DFT results

Pd4Zn2GaSn in P4/mmm / PET-OMAD-S (machine-learned potential) / atomic volume 14.8 A^3/atom